First-principles data

Calculations on Sn2PbSi (space group I-42d) (-1% uniaxial strain along [110]) with MACE-MPA-0 (machine-learned potential) yield a total energy per atom referenced to zero strain of 0.225 meV per atom and an applied uniaxial stress (σ > 0 for tension) of -0.220 GPa.
With PBEsol, we obtain for TiPdGe (space group F-43m) (+0.75% biaxial strain in the (110) plane) a total energy per atom referenced to zero strain of 1.437 meV per atom and an average in-plane stress (tensile positive) of 1.802 GPa.
With rigid-ion Morse (force field), we obtain for BaSr3O4 (space group Pm-3m) (-2% biaxial strain in the (001) plane) a total energy per atom referenced to zero strain of 8.578 meV per atom and an average in-plane stress (tensile positive) of -4.031 GPa.
Calculations on AuCuTlRbI4 (space group C2, No. 5) (uniaxial strain ∥ [100]: +1%) with PET-OMat-S (machine-learned potential) yield a total energy per atom referenced to zero strain of 0.160 meV per atom and an applied uniaxial stress (σ > 0 for tension) of 0.115 GPa.
With r2SCAN, we obtain for ZnGeO3 (space group Amm2) (+0.8% uniaxial strain along [010]) a total energy per atom referenced to zero strain of 0.591 meV per atom and an applied uniaxial stress (σ > 0 for tension) of 1.676 GPa.
With PBEsol, we obtain for VTl3O4 (space group Imm2, No. 44) (+1.5% strain along [100], no Poisson relaxation) a total energy per atom referenced to zero strain of 0.811 meV per atom and an applied uniaxial stress (σ > 0 for tension) of 0.887 GPa.
Calculations on ZnCdTl2F6 (space group P4/mmm, No. 123) (biaxially strained by -1.2% in the (001) plane) with SevenNet-0 (machine-learned potential) yield a total energy per atom referenced to zero strain of 1.640 meV per atom and an average in-plane stress (tensile positive) of -1.355 GPa.
Calculations on rock-salt SrO (space group Fm-3m) (+2.4% biaxial strain in the (110) plane, other dimensions held) with PBEsol yield a total energy per atom referenced to zero strain of 12.49 meV per atom and an average in-plane stress (tensile positive) of 4.857 GPa.
Calculations on InIrFeHf (space group F-43m, No. 216) (ε_biax = +2.4% in the (110) plane, all other strains zero) with PET-MAD-S 1.6 (machine-learned potential) yield a total energy per atom referenced to zero strain of 23.92 meV per atom and an average in-plane stress (tensile positive) of 9.516 GPa.
Calculations on Mg5CaAs4 (space group P-3m1, No. 164) (ε_biax = -4.5% in the (10-10) plane, all other strains zero) with r²SCAN-L yield a total energy per atom referenced to zero strain of 41.32 meV per atom and an average in-plane stress (tensile positive) of -7.425 GPa.
With PBEsol, we obtain for Cu2LaMg (space group Fm-3m, No. 225) (biaxially strained by +2.4% in the (111) plane) (remark: doubtful) a total energy per atom referenced to zero strain of 3.601 meV per atom.
With Tersoff (force field), we obtain for GeSi2 (space group I41/amd, No. 141) (biaxially strained by +0.8% in the (001) plane) a total energy per atom referenced to zero strain of 1.224 meV per atom and an average in-plane stress (tensile positive) of 1.169 GPa.
With vdW-DF-cx, we obtain for Mg3BN3 (space group P4/mmm, No. 123) (biaxially strained by +3% in the (001) plane) a total energy per atom referenced to zero strain of 15.03 meV per atom and an average in-plane stress (tensile positive) of 7.088 GPa.
Calculations on B3N2As (space group I-4m2, No. 119) (uniaxial strain ∥ [110]: +1.5%) with r2SCAN yield a total energy per atom referenced to zero strain of 2.566 meV per atom and an applied uniaxial stress (σ > 0 for tension) of 7.011 GPa.
Calculations on Zn4S2SeTe (space group Pm, No. 6) (uniaxial strain ∥ [100]: +0.8%) with PET-MAD-S 1.6+D3(BJ) (machine-learned potential) yield a total energy per atom referenced to zero strain of 0.473 meV per atom and an applied uniaxial stress (σ > 0 for tension) of 0.858 GPa.
Calculations on antifluorite Mg2Si (biaxially strained by -1% in the (111) plane) with PBEsol yield a total energy per atom referenced to zero strain of 1.816 meV per atom and an average in-plane stress (tensile positive) of -1.395 GPa.